Simulation summary

MnHfSb (#62) / DFT-r2SCAN / formation energy -0.37 eV/atom